Computed values

Compound & Space group & Method & Result \\
\hline
Ti3Sn & Pm-3m & r2SCAN meta-GGA & titanium 3d occupation number per atom 2.9; normalized first moment of the occupied Ti 3d projected density of states about EF -1.57 eV; tin 5s occupation number per atom 1.4; normalized first moment of the occupied Sn 5s projected density of states about EF -8.46 eV; tin 5p occupation number per atom 3.4; normalized first moment of the occupied Sn 5p projected density of states about EF -3.24 eV \\
BaPt2Al3 & C2/m & r2SCAN meta-GGA & barium 5p occupation number per atom 6.0; normalized first moment of the occupied Ba 5p projected density of states about EF -13.37 eV; platinum 5d occupation number per atom 9.1; normalized first moment of the occupied Pt 5d projected density of states about EF -3.85 eV; aluminum 3p occupation number per atom 2.3; normalized first moment of the occupied Al 3p projected density of states about EF -3.61 eV \\